Calculated properties

| Compound | Symmetry | Method | C11 [GPa] | C12 [GPa] | C13 [GPa] | C22 [GPa] | C23 [GPa] | C33 [GPa] |
|---|---|---|---|---|---|---|---|---|
| Sc3NiRh | P21/m | r2SCAN meta-GGA | 117 | 101 | 71.8 | 121 | 101 | 116 |